First-principles data

formula	symmetry	method	result
K2Pu(BO3)2	R-3m, #166	DFT-r2SCAN	magnetic polarization J 0.30 T
SrAg2GaAl	Imm2, #44	DFT-r2SCAN	partial DOS of Sr 4d states at EF per eV and Sr atom 0.41; partial DOS of Ag 4d states at EF per eV and Ag atom 0.055; partial DOS of Ga 4s states at EF per eV and Ga atom 0.039; partial DOS of Ga 4p states at EF per eV and Ga atom 0.49; partial DOS of Al 3p states at EF per eV and Al atom 0.37
FePd8Au2	C2/m, #12	DFT-r2SCAN	density of states at the Fermi energy 0.72 per eV per atom
NbAsTe	Immm	DFT-HSE06	computed band-gap energy 0.00 eV
Sc2Ni2In	P4/mbm	DFT-r2SCAN	magnitude of the Ni quadrupole coupling constant 28.0 MHz; max. NQR freq. (Ni) 14.2 MHz; In-site Vzz 13.1 ×10²¹ V/m²; In quadrupolar asymmetry parameter ηQ 0.00; magnitude of the In quadrupole coupling constant 245 MHz; max. NQR freq. (In) 40.9 MHz
Ni5Pd3	P4/mmm, #123	DFT-HSE06	computed band-gap energy 0.00 eV
C5H11NNiO7S	P21, #4	r2SCAN+rVV10	density of states effective mass for electrons 21 mₑ; effective density of states for electrons at T = 300 K 2.5e+21 per cm³; energy separation to the next conduction band of the same spin 0.03 eV; effective mass of holes 7.5 mₑ; hole density-of-states effective mass 6.2 mₑ; effective DOS Nv (T = 300 K) 3.9e+20 per cm³
Sc4AgInAl2	R-3m	DFT-r2SCAN	number of 5p electrons per indium atom in filled states 2.5; normalized first moment of the occupied In 5p projected density of states about EF -2.82 eV; number of 3p electrons per aluminum atom in filled states 2.6; normalized first moment of the occupied Al 3p projected density of states about EF -2.34 eV
RbLi6NbO6	R-3m, #166	DFT-r2SCAN	magnitude of the Li quadrupole coupling constant 0.228 MHz; max. NQR freq. (Li) 0.116 MHz; Nb-site Vzz 5.03 ×10²¹ V/m²; Nb quadrupolar asymmetry parameter ηQ 0.00; magnitude of the Nb quadrupole coupling constant 38.9 MHz; max. NQR freq. (Nb) 6.49 MHz
Sr4PtAsO	I4mm, #107	r2SCAN+rVV10	interband ε2 at 3 eV 11; interband ε2 at 5 eV 5.2
Ac2Mn2O3Se2	I4/mmm, #139	DFT-r2SCAN	magnetization M 0.00 μB/atom
Rb4Tb3NpS8	R-3m, #166	r2SCAN+rVV10	site-projected moment m(Np), neglecting 4f moments 3.62 Bohr magnetons